Computed values

wurtzite AlN with Gd on 16.7% of the cation sites, (0001) film at -3% biaxial strain, one quasi-random Al40Gd8N48 cell
functional: LDA
remark: the same calculation in r2SCAN+rVV10 missed its lab check
optical dielectric constant normal to the c-axis: 5.22
electronic contribution-only relative permittivity ε_∞,33, 3 ∥ c: 5.40

am-InGaZnO4, O atom (bonded to 1 Ga and 2 Zn; 3.07 Å from the defect) at an O vacancy (charge 0; the missing O was bonded to 3 In and 1 Zn; nearest metals In at 1.7 Å, Zn at 1.7 Å, In at 2.3 Å, In at 2.6 Å and Ga at 3.6 Å)
functional: r2SCAN
remark: not checked against measurements; a learned potential made the glass; with the core hole its sign may differ
initial-state ΔBE(O 1s) vs. the O mean in the defect-free film: 0.36 eV
initial-state oxygen 1s core-electron binding energy minus that of the same atom without the defect: -0.02 eV

gas-phase dissociation Ta(NEtMe)2 → Ta(NEtMe) + NEtMe
functional: r2SCAN-D4//ωB97X-D3(BJ)
remark: not checked against measurements
ΔE_diss(0 K): 3.85 eV

bare Ru(0001), bis(ethylcyclopentadienyl)ruthenium adsorbed on a full inhibitor layer of N,N-dimethylaniline (bound by PhNMe2 → C8H10N* + ½ H2; 1.9 per nm²), less one molecule per cell,, 1.57 nm² cell
functional: transition-state theory on r2SCAN+rVV10
remark: not checked against measurements; with estimated vibrations
k_B T² d ln k_des/dT for molecular desorption at 250 °C: 1.04 eV
log10 of the desorption prefactor of the molecularly adsorbed species in s⁻¹ at 250 °C: 18.2
log10 k_des (k_des in s⁻¹) for desorption of the intact molecule at 150 °C: 5.8
log10 k_des (k_des in s⁻¹) for desorption of the intact molecule at 250 °C: 8.2
log10 k_des (k_des in s⁻¹) for desorption of the intact molecule at 350 °C: 9.8

gaseous HfCpBr3, name: tribromo(cyclopentadienyl)hafnium
functional: B2GP-PLYP-D3(BJ)//ωB97X-D3(BJ)
remark: not checked against measurements
ionisation energy (vertical): 9.49 eV
adiabatic ionization potential: 9.18 eV
vertical electron affinity (VEA): 0.45 eV
adiabatic electron affinity: 0.84 eV
anion VDE: 1.19 eV

amorphous SiO2 (4.1 OH per nm²) that has undergone O-H* + WF6 → O-WF5* + HF, reaction WF5* + H2 → WHF4* + HF, 10 Pa gas pressure, 1.45 nm² cell
functional: transition-state theory on HSE06-D3(BJ)//r2SCAN+rVV10
remark: not checked against measurements; one patch of a glass that a learned potential made; the reference surface relaxed to a lower form; the slab has a lower form
Arrhenius activation energy of the reaction from the adsorbed state at 250 °C: 1.66 eV
log10 of the surface reaction rate constant relative to the adsorbed state, k in s⁻¹, T = 250 °C: -6.3
log10 of the backward rate constant (s⁻¹) at 250 °C: 8.5
base-10 logarithm of the reactive sticking coefficient, 250 °C: -19.0

gaseous SeH(SH), name: hydrido(sulfanyl)selenium
functional: ωB97X-D3(BJ)
zero point energy (ZPE): 0.480 eV

BaIn2 [Imma], r2SCAN-relaxed structure, a < b < c
functional: HSE06
⟨v_F⟩: 6.41 ×10⁵ m/s

coincidence interface of tetragonal MoSi2(110) with Ta-terminated WC-type TaN(0001), 4:9 heterointerface supercell, azimuthal angle 0.1°, misfit strain of 2.8% and 2.5% accommodated in TaN
functional: RPBE
remark: the same calculation in r2SCAN missed its lab check; an idealized interface
work of adhesion: 4.01 J/m^2

H2O* + Br* -> HBr* + OH* on Mo (110)
functional: harmonic transition-state theory on r2SCAN+rVV10//rev-vdW-DF2
remark: the same calculation in rev-vdW-DF2 missed its lab check on barriers
log10 of the forward reaction rate per site in s⁻¹ at unit coverages and 200 °C: -1.2
log10 of the forward reaction rate per site in s⁻¹ at unit coverages and 300 °C: 1.2
log10 of the forward reaction rate per site in s⁻¹ at unit coverages and 400 °C: 2.9
log10 of the reverse reaction rate per site in s⁻¹ at unit coverages and 300 °C: 11.3

hafnium monosilicide (HfSi) [Pnma]
functional: r2SCAN
remark: not checked against measurements
Schottky formation energy per f.u. (isolated vacancies): 4.52 eV
energy to form two complementary antisites, unbound and far apart: 8.69 eV
E_f(V_Hf + Hf_i) at infinite separation: 11.70 eV
E_f(V_Si + Si_i) at infinite separation: 7.12 eV

sublimation of 1/2 mol of solid Al2I6 to give 1 mol of gaseous AlI3, molecular crystal, sp. gr. P21/c, Z(primitive) = 2
functional: rev-vdW-DF2
remark: this method missed its lab check on differences between like compounds; probably too high, as the crystal has no thermal expansion or disorder; a very soft mode may overstate the entropy and pressure
Δ_subS at 298 K and 1 bar: 179 J/(mol K)